DFT results

zinc-blende SiGe [F-43m], vacancy–Ga complex (V_Si–Ga_Si), ordered compound, not a random alloy, M_tot(q = 0) = 1 μB, M_tot(q = -1) = 0 μB / DD-r2SCAN (remark: the same atoms are lower as another defect; the spin is unsure; may be a broken-symmetry spin state) / ΔQ (0/-1) 2.28 amu^½ Å / maximum ionic displacement between the 0 and -1 charge states 0.20 Å
monoclinic HfO2, W incorporated on the Hf sublattice (W_Hf), total magnetic moment 2 μB for q = -2 and 1 μB for q = -3, metastable configuration at q = -3 / DFT-HSE06 (remark: one charge is never the lowest (negative U); the same atoms are lower as another defect; one charge would lose its carrier to a band) / ΔQ (-2/-3) 3.47 amu^½ Å / maximum ionic displacement between the -2 and -3 charge states 0.23 Å
α-quartz SiO2 [P3221], P on O's site, net spin 1 μB at charge +4 and 0 μB at charge +3, in a metastable form at charge +3 / DFT-r2SCAN (remark: it has rearranged away from the named sites; one charge is never the lowest (negative U); a lower electronic state was found; an unsure charge correction) / ΔQ (+4/+3) 2.64 amu^½ Å / maximum ionic displacement between the +4 and +3 charge states 0.27 Å
interstitial H near the a-HfO2/a-SiO2 interface, 4.0 Å from interface 2 in a-SiO2, bonded to 1 O for q = +1 and to 1 Si for q = -1 / DFT-HSE06 (remark: one site in one model; includes a wider rearrangement of the stack; its depth differs with its charge; this method missed its lab check; includes rebonding) / ΔQ (+1/-1) 22.7 amu^½ Å